adsorbate-free Ru(0001), band of the symmetric Ru-N stretch of NH2 bonded to two Ru (one mode per cell) at the reacting site after the step NH3 → NH2* + H* (NH3 dissociates at a bond to H), 1.0 nm² cell
functional: rev-vdW-DF2
remark: not checked against measurements; the product may have lower forms
IR intensity per cell with the field normal to the surface: 0.4 km/mol

(110)-stacked superlattice of perovskite-structured CaTiO₃ and CaHfO₃, 1 and 1 cation planes in turn, stress-free
functional: PBEsol
remark: not checked against measurements
relative energy ΔE referenced to 0.5 perovskite CaTiO₃ and 0.5 perovskite CaHfO₃: 74.8 meV per formula unit